Calculated properties

Formula; Functional; Remark; Result
a-(SnO2)0.464(Ga2O3)0.19(ZnO)0.345; r2SCAN meta-GGA; a learned potential made the glass; static k value 14.7
a-(HfO2)0.655(Al2O3)0.212(BaO)0.133; r2SCAN with HSE06's shift; a learned potential made the glass; "calculated Tauc optical gap 5.69 eV; n (λ = 633 nm) 1.918"
amorphous Zn42Sn31Zr22In5 oxide; r2SCAN+rVV10; a learned potential made the glass; "density 6.097 g/cm3; Young's modulus E 124 GPa; cation coordination number (mean) 5.43; bond length averaged over all bonds 2.072 angstrom; formation energy per atom -2.18 eV atom⁻¹"
a-Si85B5H10 (at.%, 2.246 g/cc); r2SCAN with HSE06's shift; "a learned potential made the glass; this method failed a lab check: refractive index"; n (λ = 633 nm) 4.065
Fe62Zr19Ni14B5 amorphous alloy; r2SCAN meta-GGA; a learned potential made the glass; "density 7.481 g/cm3; average number of nearest neighbors per atom 12.2; bond length averaged over all bonds 2.668 angstrom; formation energy per atom 0.00939 eV atom⁻¹"
amorphous Sb36As19Ge14Se31; r2SCAN+rVV10; a learned potential made the glass; "density 5.320 g/cm3; Young's modulus E 27.9 GPa; average number of nearest neighbors per atom 2.89; bond length averaged over all bonds 2.622 angstrom; formation energy per atom -0.0288 eV atom⁻¹"
amorphous B54Si28H18 at 1.640 g/cm³; r2SCAN meta-GGA; a learned potential made the glass; static k value 9.36
a-Sb33Te67; r2SCAN with HSE06's shift; a learned potential made the glass; n (λ = 1550 nm) 4.986
glassy ZnO–In2O3–Ga2O3–SiO2 (55.4 mol% ZnO, 24.3 mol% In2O3, 10.8 mol% Ga2O3, 9.5 mol% SiO2); r2SCAN+rVV10; a learned potential made the glass; "density 5.847 g/cm3; Young's modulus E 107 GPa; cation coordination number (mean) 4.80; bond length averaged over all bonds 2.028 angstrom; formation energy per atom -1.84 eV atom⁻¹"
a-In20Ge20Te60 (at.%); r2SCAN meta-GGA; a learned potential made the glass; static k value 25.5
amorphous Hf59Zr23Mg10Ti8 oxide; r2SCAN with HSE06's shift; a learned potential made the glass; "calculated Tauc optical gap 4.69 eV; n (λ = 633 nm) 2.104"
a-(SnO2)0.798(Ga2O3)0.124(GeO2)0.079; r2SCAN+rVV10; a learned potential made the glass; "density 6.195 g/cm3; Young's modulus E 119 GPa; cation coordination number (mean) 5.56; bond length averaged over all bonds 2.026 angstrom; formation energy per atom -1.78 eV atom⁻¹"
a-(In2O3)0.351(SnO2)0.392(WO3)0.257; r2SCAN meta-GGA; a learned potential made the glass; static k value 15.7
a-(In2O3)0.467(Ga2O3)0.172(ZnO)0.213(HfO2)0.148; r2SCAN+rVV10; a learned potential made the glass; "density 6.716 g/cm3; Young's modulus E 113 GPa; cation coordination number (mean) 5.28; bond length averaged over all bonds 2.085 angstrom; formation energy per atom -2.02 eV atom⁻¹"
a-(Nb2O5)0.439(TiO2)0.561; r2SCAN+rVV10; a learned potential made the glass; "density 4.299 g/cm3; Young's modulus E 84.3 GPa; cation coordination number (mean) 5.56; bond length averaged over all bonds 1.941 angstrom; formation energy per atom -3.00 eV atom⁻¹"
a-(Ta2O5)0.905(HfO2)0.095; r2SCAN meta-GGA; a learned potential made the glass; static k value 20.4